Computed values

RPBE + transition-state theory with r²SCAN vibrations predicts that the Al atom adsorbed on Lu-terminated C15-Al2Lu(100) (unreconstructed, termination with the lowest surface energy) (remark: the same calculation in r2SCAN missed its lab check on pure metals' adatoms; this ideal face wouldn't be stable in equilibrium) has a log₁₀ D_defect (cm²/s, 300 °C, faster of two orthogonal surface axes) of -8.2.
r²SCAN + a Boltzmann size-effect model gives Al5Mo (space group R-3c) (averaged over orientations, single crystal with fully diffuse surfaces) (remark: not checked against measurements; its bulk resistivity comes from a calculation that missed its lab check) a 295 K resistivity of a 5 nm-thick film of 41.0 uOhm cm, a 295 K resistivity of a 10 nm-thick film of 30.9 uOhm cm, a 295 K resistivity of a 20 nm-thick film of 25.3 uOhm cm and a 295 K resistivity of a 50 nm-thick film of 22.0 uOhm cm.
B3LYP-D4/C-PCM with no outer waters gives aqueous [TaF6]⁻ (octahedral, singlet) a tantalum–fluorine bond length of 1.926 Å.
scalar-relativistic r²SCAN gives an isolated pair of neutral Be and Ag atoms (lowest electronic state found, the interaction energy over the bare nuclei's repulsion) (remark: not checked against measurements) a screening function at an interatomic distance of 0.4 Å of 0.112, a screening function at an interatomic distance of 0.45 Å of 0.0913, a screening function at an interatomic distance of 0.5 Å of 0.0756, a screening function at an interatomic distance of 0.6 Å of 0.0535, a screening function at an interatomic distance of 0.7 Å of 0.0380 and a screening function at an interatomic distance of 0.8 Å of 0.0263.
LAK on r²SCAN geometries gives an O atom (bonded to 3 Ga; 3.08 Å from the defect) at an O vacancy (charge +2; the missing O was bonded to 1 In and 2 Ga; nearest metals Ga at 1.7 Å, Ga at 1.9 Å, In at 2.2 Å, In at 3.2 Å and Ga at 3.5 Å) in indium gallium oxide (amorphous, 1 In per 2 Ga) (remark: such values missed their lab check; a learned potential made the glass) a nuclear quadrupole coupling constant C_Q of ¹⁷O of 5.86 MHz.
TASK gives a silicon vacancy close to the Si(110)/SiO2 interface (Si side of interface 1, 1.0 Å in, 1×O + 3×Si bonding) (remark: one site in one model; one charge is only metastable; includes a wider rearrangement of the stack; not converged with the cell's size; the same calculation in HSE06 missed its lab check) a (+2/+1) charge transition level above the Si VBM of -0.27 eV.
transition-state theory on r²SCAN+rVV10 (no better than guessing on published processes) gives the initial uptake of bis(cyclopentadienyl)ruthenium after the inhibitor acetic acid (100 Pa; a layer with a one-molecule gap in each cell wherever it stays) on bare TiN(100) versus amorphous SiO2 with 4.1 OH per nm² (precursor at 10 Pa) (remark: this method missed its lab check on sticking probabilities; first steps on ideal surfaces, not a film's selectivity; one patch of a glass that a learned potential made; the slab has a lower form; this approach missed its lab check on selectivity; uptake on TiN(100) is rough) a log₁₀ of the uptake selectivity ratio, TiN(100) over SiO2, at 150 °C of 16.5 and a log₁₀ of the uptake selectivity ratio, TiN(100) over SiO2, at 250 °C of 13.6.
optB88-vdW//rev-vdW-DF2 predicts that AlH2F adsorbed on Mo(110) (remark: the same calculation in rev-vdW-DF2 missed its lab check; some starts fell apart, so it may be short-lived) has an adsorption energy (negative values indicate binding) of -2.91 eV and a formation energy E_f with respect to solid aluminum and gaseous HF and H2 of -3.58 eV.
LDA gives wurtzite Zn0.67Mg0.33O in which Li replaces 8.33% of the cations and 4.17% of the O sites are left vacant for charge compensation (σ = 0, monodomain, single SQS configuration, Zn28Mg16Li4O46) (remark: not checked against measurements) an elastic stiffness C11 of 181 GPa, an elastic stiffness C12 of 108 GPa, an elastic stiffness C13 of 96 GPa, an elastic stiffness C33 of 170 GPa and an elastic stiffness C44 of 38 GPa.
HISS predicts that oxygen vacancy in amorphous In–Zn–O (In:Zn = 1:3) (EF at the CBM, referenced to ½O2) (remark: a learned potential made the glass; not checked against measurements) has a site-to-site standard deviation of the formation energy in charge state +2 of 0.66 eV.
ωB97M-V predicts that the gas-phase reaction Ru(acac)2(cod) + H2 → RuH(acac)(cod) + Hacac (acac: acetylacetonato, cod: 1,5-cyclooctadiene) (remark: not checked against measurements; oxidative addition wasn't searched) has an enthalpy of activation, ΔH‡, at T = 298 K for a single step, with separated reactants as the zero of enthalpy of 95.0 kJ mol⁻¹, a one-step free-energy barrier at T = 298 K and p = 1 bar, measured from the isolated reactants of 127 kJ mol⁻¹, a one-step free-energy barrier at T = 500 K and p = 1 bar, measured from the isolated reactants of 151 kJ mol⁻¹, a one-step free-energy barrier at T = 700 K and p = 1 bar, measured from the isolated reactants of 176 kJ mol⁻¹ and an activation entropy at 298 K and 1 bar for a single step, relative to separated reactants of -109 J/(mol K).
HSE06 on r²SCAN geometries predicts that a Zn atom (bonded to 4 O; 3.77 Å from the defect) at interstitial H (charge -1; as H on metal; nearest metals Ga at 1.6 Å, In at 2.1 Å, Zn at 2.6 Å, Zn at 3.2 Å and Zn at 3.3 Å) in amorphous InGaZnO4 cooled from the melt at 3 K/ps (remark: such values missed their lab check; a learned potential made the glass; usually not the lowest form at this charge; includes a lasting rearrangement of the glass) has a ⁶⁷Zn quadrupole coupling C_Q (eQV_zz/h) of 31.5 MHz.